Relaxed structures from a DFT study of an As vacancy near the interface of Al2O3 on Ga-terminated GaAs(001)

They can include metastable forms and reference structures, such as a clean host or a free molecule. Learned potentials proposed many of the starting structures, and made any amorphous part.

A periodic cell (Al56As47Ga56H2O95, charge -2, net moment 1 μB), relaxed in r2SCAN:
256
Lattice="11.3358 0 0 0 11.3358 0 -0.0466 0.1965 31.2178" pbc="T T T"
O 1.723 4.074 0.245
Ga 8.659 8.698 0.165
Ga 2.572 8.831 0.245
Ga 8.166 2.741 0.276
Ga 5.796 5.494 0.341
Ga 0.124 11.26 0.322
Ga 5.267 0.474 0.494
Ga 2.855 2.902 0.994
As 9.807 4.294 1.39
As 1.256 7.159 1.477
As 7.056 7.265 1.485
As 4.094 10.063 1.709
As 9.884 10.062 1.739
As 1.326 1.333 1.92
As 6.955 1.461 1.881
As 4.357 4.443 1.962
Ga 8.445 5.737 2.938
Ga 11.205 2.96 3.012
Ga 5.596 8.604 3.013
Ga 2.68 5.844 3.058
Ga 11.28 8.533 3.068
Ga 8.431 0.036 3.211
Ga 2.767 11.345 3.315
Ga 5.68 2.962 3.351
As 9.819 1.562 4.514
As 1.307 4.348 4.455
As 9.83 7.122 4.453
As 4.146 7.233 4.468
As 6.977 9.952 4.533
As 4.177 1.508 4.626
As 7.111 4.434 4.581
As 1.3 9.923 4.596
Ga 11.22 0.092 5.939
Ga 11.243 5.739 5.928
Ga 5.564 5.806 5.923
Ga 8.413 8.528 5.933
Ga 5.596 0.069 6.002
Ga 2.703 2.943 5.966
Ga 8.445 2.947 6.003
Ga 2.764 8.575 6.002
As 4.154 4.369 7.331
As 9.807 9.991 7.33
As 1.289 1.502 7.366
As 7.007 1.514 7.373
As 9.849 4.35 7.397
As 1.322 7.151 7.359
As 6.976 7.173 7.383
As 4.16 10.01 7.397
Ga 2.699 0.075 8.807
Ga 8.408 0.07 8.792
Ga 5.555 2.936 8.777
Ga 11.205 2.893 8.831
Ga 8.393 5.739 8.821
Ga 2.748 5.763 8.796
Ga 5.584 8.613 8.83
Ga 11.244 8.593 8.781
As 4.12 1.518 10.164
As 9.801 1.45 10.245
As 1.308 4.339 10.165
As 6.984 4.3 10.222
As 4.137 7.204 10.212
As 9.811 7.197 10.189
As 1.283 10.003 10.232
As 7.008 10.025 10.222
Ga 5.534 0.112 11.602
Ga 2.674 2.907 11.592
Ga 5.607 5.813 11.601
Ga 11.224 5.751 11.587
Ga 8.323 2.8 11.695
Ga 2.718 8.612 11.689
Ga 8.468 8.641 11.684
Ga 11.164 11.344 11.739
As 4.082 4.403 12.889
As 9.84 4.263 12.951
As 6.981 7.252 13.014
As 4.212 10.005 13.034
As 1.289 1.51 13.054
As 1.247 7.149 13.07
As 6.873 1.421 13.157
As 9.658 10.112 13.255
Ga 8.448 5.761 14.243
Ga 5.368 2.967 14.323
Ga 2.849 0.162 14.399
Ga 2.745 5.727 14.422
Ga 11.171 2.897 14.512
Ga 11.234 8.697 14.464
Ga 5.943 8.964 14.633
Ga 7.598 11.094 15.04
As 6.906 4.422 15.541
As 4.206 7.221 15.655
As 1.546 9.991 15.793
As 9.678 1.494 15.868
As 1.374 4.265 15.905
As 9.78 7.029 15.861
As 4.055 1.677 15.951
Ga 6.094 0.596 16.912
Ga 0.064 0.168 16.958
Ga 8.257 3.154 17.025
Ga 5.536 5.766 17.022
Ga 0.235 5.957 17.185
Ga 2.822 8.304 17.293
Ga 2.308 2.653 17.545
Ga 8.547 6.548 17.898
O 1.09 7.581 17.871
O 7.005 2.103 18.012
O 6.702 6.989 17.963
H 4.883 4.79 18.14
O 1.197 1.209 18.185
O 5.078 11.117 18.226
O 8.761 4.576 18.284
O 11.045 10.33 18.407
O 4.216 8.318 18.723
O 11.302 5.087 18.847
Al -0.008 8.636 18.811
O 9.76 7.607 18.994
O 2.717 3.733 19.095
O 2.008 9.926 19.416
Al 5.961 7.692 19.503
Al 0.974 11.34 19.528
Al 9.938 4.08 19.639
Al 7.264 2.297 19.723
Al 5.198 0.376 19.778
Al 3.522 9.368 19.948
Al 4.349 3.677 20.015
Al 1.298 4.702 20.001
O 9.007 2.421 20.076
O 6.28 3.75 20.211
O 6.844 0.623 20.315
O 0.224 3.169 20.348
O 2.033 6.432 20.33
O 7.555 6.962 20.298
O 4.393 1.902 20.411
O 5.271 6.251 20.406
O 6.162 9.219 20.541
Al 9.082 7.672 20.646
O 0.065 8.57 20.648
O 10.842 11.381 20.7
Al 7.017 5.345 20.812
O 8.99 4.942 20.927
O 1.829 0.911 21.014
O 4.199 10.772 20.96
Al 3.648 6.473 21.067
O 8.851 9.385 21.073
Al 9.699 1.278 21.218
Al 7.402 10.446 21.214
O 3.506 4.572 21.313
O 3.747 8.279 21.32
Al 0.726 7.049 21.408
Al 10.498 9.869 21.548
Al 3.463 0.956 21.614
O 0.292 5.313 21.594
Al 0.902 2.26 21.667
O 8.562 0.344 22.143
O 9.908 7.154 22.173
Al 5.105 9.186 22.197
Al 9.986 5.28 22.407
O 10.723 1.902 22.561
O 6.796 5.264 22.58
O 2.097 2.885 22.814
O 6.51 10.315 22.834
O 3.595 6.433 22.978
O 1.129 7.662 23.029
Al 3.103 4.459 23.06
O 6.068 7.851 23.086
O 6.701 2.14 23.238
O 4.034 0.829 23.3
O 10.844 9.778 23.275
O 9.032 3.885 23.357
Al 5.44 6.16 23.4
Al 7.241 3.829 23.526
O 3.785 9.401 23.585
Al 7.695 0.364 23.714
O 4.732 4.317 23.71
Al 10.728 7.592 23.816
Al 2.742 7.881 23.751
Al 9.859 2.475 23.99
O 10.714 5.805 24.041
Al 7.179 8.861 24.104
O 1.542 0.745 24.236
Al 5.339 1.629 24.215
Al 3.116 10.905 24.391
O 8.311 10.197 24.51
Al 0.424 10.732 24.454
Al 1.568 2.63 24.594
O 2.116 4.462 24.597
O 8.789 7.811 24.72
O 8.786 1.399 24.824
O 11.181 3.088 24.961
O 1.802 9.755 25.007
O 5.328 6.279 25.146
O 6.445 0.501 25.163
O 6.871 4.223 25.195
Al 10.903 4.801 25.419
O 4.716 2.616 25.523
Al 5.065 4.432 25.495
O 2.384 7.213 25.467
O 11.07 8.206 25.532
Al 9.53 9.398 25.483
O 6.16 8.97 25.641
O 10.647 10.805 25.812
O 4.015 11.411 25.866
Al 2.288 5.488 26.034
Al 1.386 8.507 26.19
O 9.426 5.148 26.344
Al 5.666 10.55 26.347
Al 7.81 1.163 26.394
O 2.044 2.308 26.364
Al 5.888 7.354 26.378
Al 8.98 7.126 26.508
Al 3.709 1.716 26.587
Al 7.655 4.581 26.746
O 3.775 4.86 26.696
O 0.663 5.244 26.75
O 7.37 6.528 26.87
O 7.947 2.783 27.041
O 8.921 8.949 27.087
Al 10.559 11.099 27.544
O 4.632 7.255 27.607
O 6.707 11.501 27.582
O 2.096 9.039 27.74
O 9.098 0.696 27.793
Al 0.88 2.316 27.759
O 6.059 4.533 27.789
O 4.819 9.868 27.818
O 0.717 0.573 28.017
O 10.689 3.176 27.988
O 9.978 6.945 27.989
Al 10.422 5.198 28.098
O 4.352 1.671 28.204
Al 4.513 5.559 28.288
Al 9.035 2.647 28.429
Al 3.745 8.561 28.383
O 11.024 9.721 28.518
O 8.627 4.527 28.725
Al 9.674 8.57 28.771
Al 4.821 11.316 28.779
Al 1.428 10.365 28.925
O 1.88 2.864 29.101
O 3.032 5.428 29.142
Al 7.7 11.461 29.204
Al 6.953 4.858 29.291
O 3.021 11.306 29.295
Al 3.141 1.735 29.53
O 0.101 5.357 29.587
O 5.688 6.03 29.737
O 8.427 9.846 29.699
Al 1.717 4.593 29.797
O 8.291 1.849 29.871
O 3.516 8.524 30.06
O 6.015 11.453 30.071
H 10.781 0.956 30.388
O 9.784 7.733 30.464
O 1.175 10.151 30.705
O 6.902 4.212 30.916
O 3.948 1.983 31.048
Ga 10.856 6.266 31.155

A periodic cell (Al56As47Ga56H2O95, charge -1), relaxed in r2SCAN:
256
Lattice="11.3358 0 0 0 11.3358 0 -0.0466 0.1965 31.2178" pbc="T T T"
O 1.731 4.079 0.242
Ga 8.661 8.69 0.157
Ga 2.573 8.813 0.231
Ga 8.158 2.737 0.263
Ga 5.788 5.494 0.322
Ga 0.126 11.244 0.31
Ga 5.263 0.463 0.491
Ga 2.854 2.895 0.985
As 9.809 4.282 1.378
As 1.256 7.144 1.468
As 7.057 7.255 1.48
As 4.096 10.045 1.702
As 9.887 10.048 1.736
As 1.327 1.322 1.91
As 6.958 1.45 1.874
As 4.362 4.432 1.954
Ga 8.449 5.725 2.918
Ga 11.204 2.947 2.994
Ga 2.683 5.83 3.04
Ga 5.599 8.589 3.003
Ga 11.285 8.518 3.053
Ga 8.435 0.027 3.2
Ga 5.688 2.951 3.335
Ga 2.77 11.331 3.297
As 1.312 4.332 4.443
As 9.837 7.106 4.442
As 9.829 1.544 4.507
As 4.15 7.213 4.461
As 6.983 9.939 4.528
As 4.187 1.49 4.611
As 7.123 4.417 4.569
As 1.308 9.906 4.582
Ga 11.236 0.073 5.92
Ga 2.713 2.925 5.94
Ga 11.249 5.722 5.909
Ga 5.574 5.785 5.901
Ga 8.426 8.513 5.914
Ga 5.603 0.052 5.989
Ga 8.456 2.931 5.985
Ga 2.768 8.557 5.984
As 1.308 1.482 7.349
As 4.166 4.345 7.314
As 1.33 7.13 7.348
As 9.826 9.971 7.319
As 7.022 1.494 7.361
As 9.866 4.327 7.385
As 6.989 7.152 7.361
As 4.167 9.986 7.388
Ga 2.723 0.063 8.792
Ga 8.435 0.056 8.773
Ga 5.564 2.906 8.757
Ga 11.232 2.873 8.809
Ga 2.758 5.736 8.77
Ga 8.405 5.722 8.789
Ga 5.597 8.582 8.806
Ga 11.25 8.565 8.77
As 9.825 1.448 10.225
As 4.151 1.487 10.168
As 1.341 4.308 10.155
As 6.99 4.287 10.19
As 4.152 7.166 10.191
As 9.822 7.156 10.181
As 1.304 9.98 10.214
As 7.023 10 10.188
Ga 5.629 0.118 11.611
Ga 2.709 2.875 11.592
Ga 5.587 5.743 11.589
Ga 11.254 5.719 11.573
Ga 8.325 2.794 11.668
Ga 2.74 8.581 11.655
Ga 8.47 8.63 11.651
Ga 11.193 11.339 11.713
As 9.867 4.244 12.931
As 4.115 4.327 12.945
As 1.326 1.489 13.044
As 1.302 7.113 13.028
As 6.981 7.194 12.969
As 4.227 10.003 12.99
As 7.008 1.363 13.158
As 9.72 10.053 13.183
Ga 8.467 5.73 14.233
Ga 2.87 0.131 14.412
Ga 5.518 2.918 14.377
Ga 11.155 2.831 14.508
Ga 2.733 5.673 14.47
Ga 5.581 8.578 14.503
Ga 11.27 8.631 14.479
As 7.012 4.399 15.591
As 9.707 1.236 15.657
As 9.875 7.021 15.78
As 4.024 7.156 15.844
As 1.555 9.984 15.782
As 4.093 1.665 15.944
As 1.302 4.26 15.916
Ga 6.89 9.774 16.196
Ga 8.332 2.826 16.852
Ga 0.145 0.244 16.966
Ga 5.643 5.796 17.032
Ga 5.871 0.458 17.216
Ga 0.193 5.979 17.32
Ga 8.284 8.035 17.393
Ga 2.36 2.72 17.6
Ga 2.697 8.573 17.602
O 6.975 1.86 17.895
O 0.96 7.663 17.897
O 6.701 7.119 17.952
H 5.025 4.756 18.056
O 1.285 1.25 18.192
O 8.764 3.684 18.431
O 11.189 10.399 18.429
O 4.369 8.431 18.602
O 4.797 11.271 18.677
Al 11.179 8.694 18.818
O 11.29 5.097 18.929
O 9.533 7.921 18.893
O 2.827 3.89 18.993
O 2.34 9.991 19.198
Al 7.578 2.486 19.477
Al 5.851 7.634 19.516
Al 1.141 11.294 19.525
Al 10.058 3.893 19.669
Al 4.038 9.781 19.744
Al 4.412 4.066 20.047
Al 5.256 0.808 20.09
O 6.42 3.813 20.081
Al 1.414 4.758 20.117
O 4.949 6.086 20.212
O 6.965 0.763 20.308
O 9.136 2.358 20.349
O 1.91 6.609 20.279
O 0.358 3.179 20.354
O 7.367 6.94 20.41
O 6.106 9.321 20.431
Al 8.925 7.682 20.583
O 0.05 8.628 20.605
O 4.389 2.247 20.679
Al 7.258 5.23 20.804
O 10.919 11.315 20.765
O 9.078 4.954 20.851
O 1.889 0.885 20.995
Al 3.496 6.72 21.022
O 3.852 8.47 21.133
O 8.779 9.375 21.091
Al 7.37 10.509 21.181
O 4.326 11.028 21.174
Al 9.754 1.149 21.349
O 3.117 4.665 21.258
Al 0.614 7.09 21.411
Al 10.441 9.825 21.574
Al 0.922 2.202 21.658
O 0.35 5.305 21.663
Al 3.427 1.189 21.796
O 9.93 7.153 22.057
O 8.6 0.247 22.227
Al 5.043 9.305 22.207
Al 10.028 5.275 22.387
O 6.784 5.229 22.525
O 10.795 1.85 22.626
O 2.178 2.759 22.811
O 6.501 10.342 22.832
O 3.57 6.573 22.899
Al 2.993 4.491 23.011
O 1.081 7.694 23.027
O 6.05 7.892 23.021
O 6.699 2.126 23.252
O 9.048 3.868 23.308
Al 5.408 6.205 23.308
O 10.772 9.705 23.318
O 4.006 0.869 23.449
Al 7.257 3.811 23.495
O 4.643 4.383 23.606
O 3.746 9.426 23.587
Al 7.678 0.357 23.743
Al 10.676 7.634 23.817
Al 2.68 7.934 23.785
Al 9.863 2.466 23.997
O 10.656 5.838 24.03
Al 7.146 8.882 24.071
O 1.51 0.704 24.275
Al 5.356 1.64 24.26
Al 3.097 10.91 24.444
O 2.047 4.457 24.549
Al 0.397 10.685 24.464
Al 1.557 2.587 24.599
O 8.257 10.205 24.573
O 8.788 7.821 24.677
O 8.777 1.408 24.836
O 11.176 3.093 24.963
O 1.78 9.706 25.011
O 6.832 4.221 25.146
O 5.312 6.297 25.066
O 6.432 0.512 25.201
Al 5.018 4.467 25.39
Al 10.886 4.812 25.397
O 4.697 2.659 25.512
O 2.351 7.197 25.467
Al 9.495 9.393 25.496
O 11.035 8.182 25.567
O 6.122 8.968 25.613
O 10.624 10.789 25.819
O 3.997 11.404 25.933
Al 2.261 5.474 26.007
Al 1.351 8.475 26.22
O 9.403 5.133 26.329
Al 5.865 7.345 26.33
Al 7.804 1.159 26.409
O 2.044 2.317 26.366
Al 5.657 10.535 26.362
Al 8.973 7.107 26.489
Al 3.719 1.741 26.595
O 3.771 4.875 26.639
Al 7.614 4.576 26.704
O 0.643 5.242 26.735
O 7.35 6.513 26.809
O 7.933 2.789 27.037
O 8.886 8.92 27.091
Al 10.55 11.095 27.547
O 4.627 7.24 27.579
O 6.689 11.5 27.606
O 2.097 9.022 27.749
O 9.086 0.691 27.796
Al 0.874 2.307 27.759
O 6.064 4.533 27.791
O 4.838 9.844 27.841
O 0.712 0.562 28.012
O 10.684 3.166 27.984
O 9.957 6.923 27.985
Al 10.411 5.181 28.093
O 4.359 1.686 28.215
Al 4.522 5.543 28.254
Al 9.024 2.657 28.427
Al 3.755 8.542 28.384
O 11.015 9.706 28.507
O 8.641 4.519 28.75
Al 9.663 8.552 28.758
Al 4.838 11.32 28.765
Al 1.432 10.356 28.912
O 1.869 2.843 29.111
O 3.05 5.381 29.117
Al 7.698 11.457 29.212
Al 6.962 4.861 29.286
O 3.03 11.295 29.283
Al 3.142 1.722 29.529
O 0.11 5.351 29.575
O 5.696 6.039 29.726
O 8.427 9.841 29.705
Al 1.723 4.579 29.788
O 8.289 1.847 29.872
O 3.518 8.479 30.062
O 6.014 11.45 30.081
H 10.771 0.942 30.387
O 9.783 7.722 30.46
O 1.179 10.139 30.696
O 6.895 4.211 30.915
O 3.939 1.967 31.055
Ga 10.858 6.254 31.136

A periodic cell (Al56As47Ga56H2O95, charge +1), relaxed in r2SCAN:
256
Lattice="11.3358 0 0 0 11.3358 0 -0.0466 0.1965 31.2178" pbc="T T T"
Ga 8.649 8.706 0.165
Ga 2.565 8.834 0.243
Ga 8.157 2.74 0.272
O 1.728 4.099 0.255
Ga 5.781 5.512 0.349
Ga 0.115 11.267 0.321
Ga 5.257 0.477 0.482
Ga 2.853 2.909 0.982
As 9.799 4.301 1.4
As 1.244 7.166 1.485
As 7.043 7.283 1.502
As 4.084 10.073 1.715
As 9.871 10.074 1.747
As 1.317 1.35 1.921
As 6.942 1.466 1.883
As 4.345 4.451 1.971
Ga 8.436 5.753 2.926
Ga 11.201 2.98 3.004
Ga 2.669 5.855 3.049
Ga 5.582 8.622 3.017
Ga 11.27 8.548 3.056
Ga 8.424 0.056 3.208
Ga 2.759 0.026 3.303
Ga 5.678 2.975 3.339
As 9.815 1.583 4.524
As 1.297 4.369 4.469
As 9.819 7.143 4.458
As 4.129 7.245 4.481
As 6.964 9.982 4.549
As 4.17 1.526 4.625
As 7.103 4.45 4.58
As 1.29 9.943 4.592
Ga 11.223 0.115 5.92
Ga 2.705 2.966 5.948
Ga 5.555 5.816 5.904
Ga 11.235 5.77 5.918
Ga 8.403 8.552 5.914
Ga 5.585 0.1 6
Ga 8.441 2.978 5.989
Ga 2.741 8.595 5.989
As 4.146 4.391 7.342
As 9.802 10.017 7.325
As 1.298 1.522 7.365
As 6.99 1.565 7.385
As 9.839 4.385 7.404
As 1.301 7.183 7.381
As 6.963 7.192 7.372
As 4.147 10.024 7.4
Ga 8.405 0.109 8.741
Ga 2.721 0.111 8.789
Ga 11.229 2.937 8.788
Ga 5.544 2.981 8.791
Ga 2.742 5.791 8.779
Ga 8.385 5.79 8.795
Ga 5.554 8.602 8.804
Ga 11.206 8.621 8.778
As 4.139 1.53 10.202
As 9.793 1.506 10.197
As 1.314 4.372 10.163
As 6.949 4.416 10.243
As 4.127 7.21 10.246
As 9.769 7.232 10.231
As 1.298 10.019 10.219
As 6.998 10.041 10.168
Ga 11.235 0.122 11.617
Ga 8.363 2.937 11.581
Ga 2.696 2.957 11.572
Ga 11.225 5.781 11.562
Ga 5.558 11.394 11.572
Ga 5.573 5.877 11.712
Ga 2.687 8.6 11.68
Ga 8.334 8.654 11.661
As 9.811 4.348 12.947
As 6.908 1.51 13.038
As 1.254 1.599 13.02
As 4.126 4.338 12.975
As 4.129 10.069 13.034
As 1.244 7.133 13.081
As 9.844 10.003 13.103
As 6.901 7.406 13.205
Ga 8.691 0.439 14.249
Ga 8.442 5.837 14.27
Ga 2.746 0.245 14.367
Ga 5.425 2.899 14.448
Ga 2.72 5.678 14.419
Ga 11.197 3.013 14.473
Ga 11.283 8.612 14.583
Ga 5.332 8.783 14.785
As 6.919 4.46 15.522
As 1.584 9.98 15.779
As 1.413 4.21 15.938
As 9.829 6.975 15.906
As 3.918 7.116 15.937
As 4.083 1.541 16.008
As 9.809 1.625 16.025
Ga 5.221 10.741 16.628
Ga 0.167 0.114 17.005
Ga 8.132 3.203 17.1
Ga 5.52 5.705 17.061
Ga 0.282 5.884 17.269
Ga 2.364 2.636 17.647
Ga 2.642 8.451 17.697
Ga 8.553 6.45 17.921
O 0.938 7.595 17.896
O 7.029 2.138 18.048
O 6.723 6.85 18.01
H 4.982 4.583 18.058
O 1.268 1.146 18.211
O 8.873 4.545 18.29
O 11.157 10.26 18.425
O 4.822 10.869 18.434
O 4.353 8.2 18.641
O 0.058 5.064 18.919
Al 11.127 8.552 18.856
O 2.803 3.854 18.992
O 9.613 7.551 19.076
O 2.34 9.867 19.184
Al 5.884 7.5 19.542
Al 1.127 11.193 19.553
Al 5.198 0.628 19.715
Al 7.364 2.304 19.724
Al 10.082 4.021 19.68
Al 4.039 9.571 19.755
Al 4.418 4.006 20.025
O 9.114 2.398 20.063
Al 1.441 4.72 20.142
O 6.863 0.634 20.229
O 4.975 5.987 20.247
O 6.422 3.755 20.258
O 1.939 6.579 20.301
O 4.395 2.102 20.385
O 0.337 3.152 20.375
O 7.402 6.848 20.444
O 6.126 9.188 20.416
O 0.057 8.622 20.635
Al 8.928 7.626 20.735
O 10.896 11.329 20.692
O 9.096 4.905 20.946
Al 7.273 5.165 20.93
O 1.899 0.83 20.995
O 4.339 10.945 20.954
Al 3.518 6.63 21.057
O 8.793 9.353 21.077
Al 9.742 1.222 21.212
O 3.874 8.381 21.166
Al 7.34 10.44 21.155
O 3.135 4.592 21.265
Al 0.647 7.08 21.435
Al 3.53 1.057 21.621
Al 10.444 9.856 21.572
Al 0.939 2.166 21.676
O 0.347 5.303 21.66
O 8.554 0.318 22.097
O 9.926 7.128 22.154
Al 5.086 9.191 22.234
Al 10.06 5.241 22.466
O 10.743 1.852 22.556
O 6.821 5.223 22.626
O 2.114 2.796 22.84
O 6.498 10.302 22.786
O 3.559 6.528 22.922
Al 2.983 4.463 23.043
O 1.086 7.678 23.049
O 6.079 7.833 23.046
O 6.693 2.117 23.238
O 4.032 0.822 23.309
O 10.801 9.752 23.292
O 9.052 3.847 23.36
Al 5.401 6.154 23.361
Al 7.264 3.783 23.575
O 4.647 4.368 23.613
O 3.767 9.392 23.56
Al 7.691 0.334 23.694
Al 2.681 7.913 23.816
Al 10.7 7.592 23.859
Al 9.874 2.425 23.99
O 10.702 5.8 24.08
Al 7.182 8.819 24.102
Al 5.338 1.587 24.225
O 1.528 0.695 24.256
Al 3.104 10.898 24.38
O 8.298 10.167 24.488
Al 0.414 10.68 24.472
Al 1.56 2.586 24.616
O 2.062 4.45 24.596
O 8.79 7.788 24.709
O 8.776 1.368 24.81
O 11.173 3.057 24.967
O 1.806 9.685 24.986
O 5.286 6.274 25.104
O 6.445 0.473 25.161
O 6.804 4.192 25.203
Al 4.995 4.431 25.414
Al 10.878 4.766 25.448
O 4.656 2.619 25.459
O 2.35 7.184 25.497
Al 9.507 9.387 25.502
O 11.05 8.202 25.563
O 6.141 8.945 25.617
O 10.634 10.787 25.825
O 4.011 11.399 25.856
Al 2.258 5.46 26.055
Al 1.363 8.484 26.229
Al 5.655 10.522 26.346
Al 7.801 1.143 26.397
O 2.03 2.291 26.377
O 9.39 5.124 26.351
Al 5.852 7.33 26.357
Al 8.95 7.095 26.518
Al 3.702 1.711 26.576
O 3.767 4.838 26.675
Al 7.602 4.559 26.754
O 0.636 5.214 26.774
O 7.332 6.499 26.84
O 7.935 2.767 27.034
O 8.882 8.922 27.09
O 4.613 7.233 27.601
Al 10.549 11.092 27.558
O 6.687 11.485 27.583
O 9.079 0.679 27.801
Al 0.867 2.307 27.777
O 6.05 4.513 27.835
O 2.088 9.032 27.759
O 4.809 9.847 27.815
O 0.705 0.562 28.034
O 10.673 3.16 27.999
O 9.943 6.923 28.003
Al 10.394 5.177 28.119
O 4.348 1.663 28.191
Al 4.509 5.535 28.282
Al 9.015 2.641 28.433
Al 3.741 8.541 28.394
O 11.009 9.705 28.521
O 8.617 4.509 28.752
Al 9.655 8.557 28.772
Al 4.818 11.305 28.766
Al 1.422 10.362 28.931
O 1.869 2.855 29.118
O 3.017 5.417 29.119
Al 7.688 11.453 29.205
Al 6.947 4.861 29.319
O 3.022 11.299 29.301
Al 3.143 1.73 29.522
O 0.085 5.351 29.601
O 8.415 9.839 29.708
Al 1.707 4.591 29.797
O 5.677 6.038 29.754
O 8.276 1.845 29.881
O 3.515 8.511 30.075
O 6.002 11.449 30.072
H 10.76 0.968 30.402
O 9.772 7.731 30.48
O 1.165 10.156 30.717
O 3.94 1.987 31.049
O 6.902 4.233 30.954
Ga 10.846 6.268 31.154
